Calculated properties

| crystal | case | theory | remark | ⁶⁷Zn NQCC (C_Q) [MHz] |
|---|---|---|---|---|
| low-density a-InGaZnO$_4$ (ρ = 5.53 g/cm³) | Zn atom (bonded to 4 O at 1.89 to 2.16 Å), defect-free, quenched sample 4 | r2SCAN with semicore states | such values missed their lab check; a learned potential made the glass | 40.8 |